According to r2SCAN molecular dynamics, the recoil ejection of H from the surface of Si(110), with one H on each top Si atom, then modified (added HF: 2.4 per nm²) (kick along the outward normal to the H atom, which has 1 H-Si bond to the surface and lies 0.70 Å below the highest atom, 1.25 nm² cell at 0 K, one trajectory after a recoil of 3.897 eV) has a potential energy gain after 2.07 fs of 1.05 eV, a potential energy gain after 4.71 fs of 2.45 eV, a potential energy gain after 8.57 fs of 3.18 eV and a potential energy gain after 13.94 fs of 3.48 eV.